Computed values

[MACE-MPA-0+D3(BJ) (machine-learned potential)] tetragonal Sc3AlN4 in I4/mmm, O_{N} (next to 1 Al and 5 Sc), 1 in 16: substitution energy = -3.3 eV